Calculated properties

HSE06 on r²SCAN geometries predicts that a Ga atom (bonded to 4 O; to 5 O without the defect; 3.81 Å from the defect) at an O vacancy holding one H (charge +1; as H on metal; the missing O was bonded to 2 In and 1 Ga; nearest metals Ga at 1.9 Å, In at 2.0 Å, In at 2.4 Å, Ga at 3.3 Å and Zn at 3.4 Å) in amorphous InGaZnO4 quenched at 3 K/ps (remark: such values missed their lab check; a learned potential made the glass) has a quadrupole coupling C_Q of ⁷¹Ga of 19.2 MHz.

HSE06 on r²SCAN geometries gives a Ga atom (bonded to 4 O at 1.83 to 1.87 Å) (the lower in coupling of 2 such) in indium gallium oxide (amorphous, 1 In per 1 Ga) (sample 3, generated by quenching, no defect introduced) (remark: such values missed their lab check; a learned potential made the glass) a quadrupole coupling C_Q of ⁷¹Ga of -3.7 MHz.

DFT-r2SCAN gives a Ga atom (with a share of the trapped electrons; neighbours O at 1.90, 1.94 and 1.99 Å; nearest metal Ga at 2.46 Å; 1.87 Å from the defect) at an O vacancy (charge 0; the missing O was bonded to 3 Ga; nearest metals Ga at 1.7 Å, Ga at 1.9 Å, Ga at 3.1 Å, Ga at 3.2 Å and Ga at 3.7 Å) in amorphous Ga2O3 (a-Ga2O3) (remark: such values missed their lab check; a learned potential made the glass; includes a lasting rearrangement of the glass; the sign means little, as η is near 1) a quadrupole coupling C_Q of ⁷¹Ga of 27.0 MHz and a field-gradient asymmetry η of 0.95.

LAK on r²SCAN geometries gives a Ga atom (bonded to 4 O; 3.36 Å from the defect) at an O vacancy holding two H (charge 0; as two H on metals; the missing O was bonded to 2 In, 1 Ga and 1 Zn; nearest metals In at 1.6 Å, Ga at 1.8 Å, Zn at 2.7 Å, In at 3.3 Å and Ga at 3.8 Å) in amorphous InGaZnO_x (In/Ga/Zn molar ratio 1/3/2) (remark: such values missed their lab check; a learned potential made the glass; the structure isn't a minimum in HSE06; includes a lasting rearrangement of the glass) a quadrupole coupling C_Q of ⁷¹Ga of -19.5 MHz.

HSE06 on r²SCAN geometries gives a Ga atom (bonded to 4 O at 1.83 to 1.87 Å) in amorphous InGaZnO_x (In/Ga/Zn molar ratio 1/2/1) (sample 2, generated by quenching, no defect introduced) (remark: such values missed their lab check; a learned potential made the glass) a quadrupole coupling C_Q of ⁷¹Ga of -15.3 MHz.

HSE06 on r²SCAN geometries predicts that a Ga atom (bonded to 4 O; 3.61 Å from the defect) at interstitial H (charge -1; as H on metal; nearest metals Zn at 1.6 Å, In at 1.9 Å, In at 3.0 Å, Zn at 3.3 Å and Zn at 3.3 Å) in amorphous InGaZnO_x (In/Ga/Zn molar ratio 2/2/1) (remark: such values missed their lab check; a learned potential made the glass; usually not the lowest form at this charge; includes a lasting rearrangement of the glass) has a quadrupole coupling C_Q of ⁷¹Ga of 22.1 MHz.

HSE06 on r²SCAN geometries predicts that a Ga atom (bonded to 4 O; 2.40 Å from the defect) at interstitial H (charge +1; as a hydroxyl; nearest metals Ga at 2.4 Å, Ga at 2.7 Å, In at 2.8 Å, Ga at 3.1 Å and Ga at 3.4 Å) in amorphous InGaZnO_x (In/Ga/Zn molar ratio 3/2/1) (remark: such values missed their lab check; a learned potential made the glass; the sign means little, as η is near 1) has a quadrupole coupling C_Q of ⁷¹Ga of -20.7 MHz.

DFT-r2SCAN predicts that a Ga atom (bonded to 4 O; 3.05 Å from the defect) at an O vacancy holding one H (charge -1; as H on metal; the missing O was bonded to 3 Ga; nearest metals Ga at 1.6 Å, In at 1.8 Å, Ga at 2.1 Å, Ga at 3.1 Å and Ga at 3.4 Å) in indium gallium oxide (amorphous, 1 In per 5 Ga) (remark: such values missed their lab check; a learned potential made the glass; metals trap two of the electrons, and in HSE06 such forms are almost never as stable as charge +1) has a quadrupole coupling C_Q of ⁷¹Ga of -24.1 MHz and a field-gradient asymmetry η of 0.88.

DFT-r2SCAN gives a Ga atom (bonded to 4 O; 3.69 Å from the defect) at an O vacancy holding one H (charge +1; as H on metal; the missing O was bonded to 1 Ga and 2 Zn; nearest metals Ga at 1.8 Å, Zn at 1.9 Å, Zn at 2.3 Å, Zn at 2.6 Å and Ga at 3.3 Å) in amorphous InGaZnO_x (In/Ga/Zn molar ratio 1/3/6) (remark: such values missed their lab check; a learned potential made the glass) a quadrupole coupling C_Q of ⁷¹Ga of -7.4 MHz and a field-gradient asymmetry η of 0.80.

LAK on r²SCAN geometries predicts that a Ga atom (bonded to 4 O; 2.70 Å from the defect) at an O vacancy holding two H (charge 0; as two H on metals; the missing O was bonded to 2 Ga and 2 Zn; nearest metals Ga at 1.9 Å, Zn at 2.3 Å, Zn at 2.7 Å, Zn at 3.0 Å and Ga at 3.0 Å) in amorphous Ga-Zn oxide (Ga:Zn = 1:1) (remark: such values missed their lab check; a learned potential made the glass) has a quadrupole coupling C_Q of ⁷¹Ga of 11.9 MHz.